| Formula | Symmetry | Theory | Computed band gap [eV] |
|---|---|---|---|
| orthorhombic KMgBr$_3$ | Pnma | HSE06 | 5.13 |